First-principles data

r2SCAN predicts that Pd$_{2}$Sn$_{3}$U [P6/mmm] (remark: not the ground state) has a density of states within about 0.2 eV of the Fermi level of 0.872 states/eV per atom, a spin polarisation near the Fermi level of 56.04 % and a largest spin moment on one atom of 2.940 μB.

MS0 predicts that ClPTa [Cm] (+2% biaxial strain in the (001) plane) has a density of states within about 0.2 eV of the Fermi level of 0.251 states/eV per atom.

vdW-DF2 predicts that CoGe$_{2}$V [P4/nmm] has a density of states within about 0.2 eV of the Fermi level of 0.932 states/eV per atom.

LAK predicts that CaYAg2Ga4 [Amm2] has a density of states within about 0.2 eV of the Fermi level of 0.292 states/eV per atom.

HSE06 predicts that Co$_{3}$MnPd [Imm2] (remark: doubtful: the cell isn't fully relaxed) has a density of states within about 0.2 eV of the Fermi level of 0.287 states/eV per atom, a spin polarisation near the Fermi level of -27.39 % and a largest spin moment on one atom of 3.909 μB.

r2SCAN predicts that AlAs$_{4}$In$_{3}$ [R$\bar{3}$m] (remark: doubtful) has a density of states within about 0.2 eV of the Fermi level of 0.483 states/eV per atom.

TM predicts that Cu$_{5}$Ni [P4/mmm] has a density of states within about 0.2 eV of the Fermi level of 0.458 states/eV per atom.

PBEsol gives Al$_{5}$Ni$_{3}$Pt$_{2}$ [P2/m] a density of states within about 0.2 eV of the Fermi level of 0.354 states/eV per atom.

PBEsol predicts that Ga$_{2}$In [I4/mmm] has a density of states within about 0.2 eV of the Fermi level of 0.373 states/eV per atom and a mean Fermi velocity of 11.90 10⁵ m/s.

r2SCAN gives Ir2Cu3Al3 [P3m1] (+1% biaxial strain in the (0001) plane) a density of states within about 0.2 eV of the Fermi level of 0.290 states/eV per atom.

r2SCAN predicts that CoGaNi$_{2}$ [P4/mmm] has a density of states within about 0.2 eV of the Fermi level of 0.586 states/eV per atom, a mean Fermi velocity of 2.854 10⁵ m/s, a spin polarisation near the Fermi level of -62.67 %, a shear modulus (Hill average) of 85.10 GPa, a Young's modulus (Hill average) of 222.4 GPa and an elastic constant C11 of 256.6 GPa.

r2SCAN+SOC predicts that IrCoIn2 [P4/mmm] has a density of states within about 0.2 eV of the Fermi level of 0.353 states/eV per atom, a largest spin moment on one atom of 1.180 μB and a largest orbital moment on one atom, in size of 0.043 μB.

rSCAN predicts that AgCa [Pm$\bar{3}$m] has a density of states within about 0.2 eV of the Fermi level of 0.745 states/eV per atom and a mean Fermi velocity of 6.389 10⁵ m/s.

PBEsol predicts that Rh$_{3}$W [P6$_{3}$/mmc] has a density of states within about 0.2 eV of the Fermi level of 0.737 states/eV per atom, a shear modulus (Hill average) of 158.7 GPa, a Young's modulus (Hill average) of 408.8 GPa, an elastic constant C11 of 536.8 GPa, an elastic constant C12 of 194.8 GPa and an elastic constant C13 of 211.1 GPa.

rVV10 predicts that VNi2Te6 [C2/m] (at 1.5 GPa) has a density of states within about 0.2 eV of the Fermi level of 0.611 states/eV per atom, a spin polarisation near the Fermi level of 24.63 % and a largest spin moment on one atom of 1.633 μB.

HSE06 gives Ta3WSe6 [R3] (remark: doubtful: the average over energy may be far from the value at the Fermi level itself, and can even change the other way) a density of states within about 0.2 eV of the Fermi level of 0.463 states/eV per atom.

SCAN predicts that Cl$_{6}$Hf$_{2}$Na [P$\bar{3}$1m] has a density of states within about 0.2 eV of the Fermi level of 0.860 states/eV per atom.

HISS predicts that YCu2GeP [I4mm] has a density of states within about 0.2 eV of the Fermi level of 0.231 states/eV per atom.

r2SCAN predicts that Fe6CoGe [P4/mmm] has a density of states within about 0.2 eV of the Fermi level of 0.604 states/eV per atom, a spin polarisation near the Fermi level of -42.28 % and a largest spin moment on one atom of 2.608 μB.

HSE06 predicts that ZrFeH [Pmma] has a density of states within about 0.2 eV of the Fermi level of 0.259 states/eV per atom, a spin polarisation near the Fermi level of 18.81 % and a largest spin moment on one atom of 1.869 μB.

HSE12 gives Pd$_{6}$SbTe$_{2}$ [I4mm] a density of states within about 0.2 eV of the Fermi level of 0.293 states/eV per atom.

LDA gives UMn2Sn2 [I4/mmm] (remark: not the ground state; doubtful: the average over energy may be far from the value at the Fermi level itself, and can even change the other way) a density of states within about 0.2 eV of the Fermi level of 2.124 states/eV per atom.

PBEsol predicts that AuBa$_{2}$La [Pmmn] has a density of states within about 0.2 eV of the Fermi level of 1.429 states/eV per atom.

r2SCAN predicts that CaPdAl6 [P4/mmm] has a density of states within about 0.2 eV of the Fermi level of 0.282 states/eV per atom.